Calculated properties

Sr2MnPtO6 in Fm-3m was studied in r2SCAN+U, where its volume per atom equals 12 Å3/atom.

Within r2SCAN, S2ScSeTb in Cmcm (remark: 4f moments left out) is found to have a net magnetic moment μ of 0.0 μB/atom.

Rb$_4$BiSnI$_3$ in R3m was studied in r2SCAN+rVV10, where its calculated electronic band gap equals 0.3 eV.

Within r2SCAN, CsBaSb in F$\bar{4}$3m is found to have a volume per atom of 53 Å3/atom.

K$_2$Ag$_2$F$_5$ in P2$_1$/m was studied in r2SCAN, where its ρ$_{calc}$ equals 4.11 g/cc, its E$_{coh}$ equals 3.33 eV per atom and its density of states at the Fermi level equals 0.16 per eV per atom.

Within r2SCAN+rVV10, ThGeBi in I4/mmm is found to have a volume per atom of 28 Å3/atom.

Nb$_6$IrPt in Pm$\bar{3}$ was studied in r2SCAN, where its net magnetic moment μ equals 0.0 μB/atom.

AgRuF7 in P21 was studied in r2SCAN+rVV10, where its net magnetic moment μ equals 0.0 μB/atom.